Compound	Symmetry	Case	experiment	Theory	Remark	Result
beta-TiFeH	Pmma	(100) surface, ending in TiFe over H	-	r²SCAN	-	WF 4.47 eV
Nb2CTeSe	P3m1	-	-	r2SCAN+rVV10	-	nearest-neighbour bond length d(Nb–C) 2.24 angstrom; nearest-neighbour bond length d(Nb–Se) 2.62 angstrom; nearest-neighbour bond length d(Nb–Te) 2.84 angstrom
Sr6SeS5	C2/m	F at the Se position	-	r2SCAN+rVV10 with HSE06 band edges	-	(1+/0) thermodynamic transition level above the valence band edge 3.21 eV; (1+/0) thermodynamic transition level below the conduction band edge 0.14 eV
(100)-oriented BaPdF5 surface	C2/c	top layer F, then F and BaPdF, from the bulk band edges	-	HSE	-	VBM depth below vacuum 9.05 eV
(101)-oriented RhSi3P3 surface	P21	top layer Si, then 2 P, from the bulk band edges	-	HSE	-	EA 3.91 eV
hafnium silicate	I41/amd	N–Ti complex (N(O)–Ti(Hf))	-	r²SCAN	-	lowest energy found at a separation of 4.04 Å relative to the nearest-neighbor pair (charge state -1) 0.60 eV; lowest energy found at a separation of 4.24 Å relative to the nearest-neighbor pair (charge state -1) 0.58 eV; lowest energy found at a separation of 4.35 Å relative to the nearest-neighbor pair (charge state -1) 0.59 eV; lowest energy found at a separation of 4.53 Å relative to the nearest-neighbor pair (charge state -1) 0.51 eV; lowest energy found at a separation of 4.89 Å relative to the nearest-neighbor pair (charge state -1) 0.57 eV
Ca3Al2P4	C2/c	-	-	r²SCAN	-	computed bandgap energy 1.56 eV
4H-silicon carbide	-	Sc–C complex (Sc(Si)–C(i))	-	HSE	Sc_Si–C_i(+3) can rearrange into a lower defect; Sc_Si–C_i(+3) may not be converged	pair binding energy (energy cost of separating the pair) for Sc(Si)⁰ + C(i)²⁺ + h⁺ ⇌ (Sc(Si)-C(i))³⁺ 1.36 eV
pyrochlore scandium disilicate	Fd-3m	Ce at the Sc position	-	r2SCAN with HSE06 band edges	-	(1+/0) thermodynamic transition level above the valence band edge 3.30 eV; (1+/0) thermodynamic transition level below the conduction band edge 2.38 eV
Ag10Si4O13	P-1	C at the O position, Wyckoff position 2i (0.18, 0.12, 0.22)	-	HSE	-	(1+/0) thermodynamic transition level above the valence band edge 0.37 eV; (1+/0) thermodynamic transition level below the conduction band edge 1.26 eV; (0/1−) thermodynamic transition level above the valence band edge 1.45 eV; (0/1−) thermodynamic transition level below the conduction band edge 0.18 eV
(110)-oriented europium aluminum borate surface	C2	top layer O, then O and Al	-	r²SCAN	-	WF 6.83 eV
BiFeOTe2	P1	(01-1) surface, ending in Te over Bi and, on the other side, ending in Te over Fe	-	r²SCAN	-	γ_avg 0.29 J m⁻²; average isotropic surface stress (positive = tensile) 1.0 N/m
bixbyite indium oxide	Ia-3	Sn–W complex (Sn(In)–W(In))	-	HSE	-	pair binding energy (energy cost of separating the pair) for Sn(In)¹⁺ + W(In)³⁺ ⇌ (Sn(In)-W(In))⁴⁺ -0.99 eV; pair binding energy (energy cost of separating the pair) for Sn(In)¹⁺ + W(In)³⁺ + e⁻ ⇌ (Sn(In)-W(In))³⁺ -0.51 eV
Cu2ZnSiS4	Pmn21	Si on Zn's site	-	r2SCAN with HSE06 band edges	-	(1−/2−) thermodynamic transition level above the valence band edge 2.29 eV; (1−/2−) thermodynamic transition level below the conduction band edge 0.38 eV
alpha-quartz silica	P3221	Zr–F complex (Zr(Si)–F(i))	-	HSE	Zr_Si–F_i can rearrange into a lower defect; F_i can rearrange into a lower defect	pair binding energy (energy cost of separating the pair) for Fermi energy at mid-gap 0.92 eV; pair binding energy (energy cost of separating the pair) for Fermi energy at the conduction band edge 0.65 eV; pair binding energy (energy cost of separating the pair) for neutral defects 0.81 eV
cubic magnesium arsenide	Ia-3	C at the As position, at (0, 0, 0) on Wyckoff site 8a, growth optimized to form this defect	-	r2SCAN with HSE06 band edges	further charges may be stable	charge-state +1 formation energy (EF at the VB maximum) 3.27 eV; charge-state 0 formation energy (EF at the VB maximum) 2.33 eV; charge-state -1 formation energy (EF at the VB maximum) 2.57 eV
(001)-oriented Y4Pd3Si surface	Pmm2	top layer Y, then Pd, Pd, Y, Y and Pd	-	r²SCAN	-	WF 2.99 eV
wurtzite GaN	P63mc	Be on Ga's site next to S on N's site	-	r²SCAN	-	pair binding energy (energy cost of separating the pair) for Be(Ga)¹⁻ + S(N)¹⁺ ⇌ (Be(Ga)-S(N))⁰ 1.16 eV
SiGe	-	Hf migration by the interstitial mechanism, ordered zinc-blende, charge 0, unpaired electrons: 2	-	HSE	If the spin changes on the way, to 0 unpaired electrons, the barrier in HSE06 could be as low as 1.75 eV	Em (3D) 1.95 eV
CuAlTeO6	P42nm	(101) surface, ending in O over Al, from the bulk band edges	-	r²SCAN	-	VBM depth below vacuum 7.31 eV
liebenbergite (nickel orthosilicate)	-	-	density = 4.917 g/cm³ (olivine, X-ray density)	r2SCAN+U	-	formation energy relative to the convex hull 0.0 meV/atom; theoretical density 4.89 g/cc
CsSCN	Pnma	Cl on S's site, in equilibrium with the phases into which the crystal would decompose	-	r2SCAN+rVV10 with HSE06 band edges	-	charge-state +1 formation energy (EF at the VB maximum) 1.59 eV; charge-state 0 formation energy (EF at the VB maximum) 3.46 eV; charge-state -1 formation energy (EF at the VB maximum) 4.82 eV
monoclinic zirconia	P21/c	C–H complex (C(O)–H(i))	-	r²SCAN	C_O–H_i(+7) may not be converged; C_O–H_i(+5) may not be converged	(7+/5+) thermodynamic transition level above the valence band edge 1.45 eV
Hf3GeO8	P-43m	N on O's site, site 4e at 0.2 0.2 0.2	-	r2SCAN with HSE06 band edges	further charges may be stable	free-to-bound emission linewidth at 300 K (electron capture in charge state 0) 0.68 eV